compound; space group; functional; magnetic moment [μB/atom]
Nb2PdTe6; #12; rev-vdW-DF2; 0.00